First-principles data

Within rev-vdW-DF2, adsorbed RuO<sub>4</sub> on bare Cu(100) (not dissociated, surface concentration 0.99E14 cm-2) is found to have a shortest bond from adsorbate O to surface Cu of 1.93 Å.